Within r2SCAN, the Σ31 (7-32)[11-2] symmetric tilt grain boundary in CsCl-type RhAl is found to have a shortest aluminum-aluminum distance of 2.59 Å, a closest Al-Rh approach of 2.35 Å and a shortest rhodium-rhodium distance of 2.62 Å.